Calculated properties

formula & space group & functional & result & experimental value \\
\hline
Ni3P & I-4 & r2SCAN & density 8.08 g/cm³; energy above competing phases -16 meV/atom; cohesive energy 4.77 eV/atom; states at Fermi level 0.54 per eV per atom & density 7.7 g/cm³ (Fe3P type, 298 K) \\
trigonal B2 Cs2 Ga2 O7 & P$\bar{3}$1c & r2SCAN & density 4.18 g/cm³; energy above competing phases 35 meV/atom; cohesive energy 5.32 eV/atom & - \\
Ta8Pt2C7 & P-3m1 & PBEsol & density 15.68 g/cm³; energy above competing phases 60 meV/atom; states at Fermi level 0.39 per eV per atom & - \\
orthorhombic Cs3 Se4 V1 & Pnma & r²SCAN+rVV10 & density 4.29 g/cm³; energy above competing phases -71 meV/atom; cohesive energy 3.58 eV/atom & - \\
monoclinic C3 Nb1 P2 Ta3 & P2/m & r2SCAN & density 10.45 g/cm³; energy above competing phases 151 meV/atom; cohesive energy 7.26 eV/atom; states at Fermi level 0.24 per eV per atom & - \\
monoclinic La$_2$Mo$_3$O$_{12}$ (lanthanum(III) molybdate) & C2/c & r2SCAN & density 4.87 g/cm³; energy above competing phases -7 meV/atom; cohesive energy 6.20 eV/atom & density 4.77 g/cm³ (289 K) \\
Na2Sr3O4 & R-3m & r²SCAN+rVV10 & density 4.36 g/cm³; energy above competing phases 13 meV/atom; cohesive energy 4.64 eV/atom & - \\
orthorhombic Cs1 Nb3 O7 & Pnma & r2SCAN & density 4.92 g/cm³; energy above competing phases 79 meV/atom; cohesive energy 6.33 eV/atom & - \\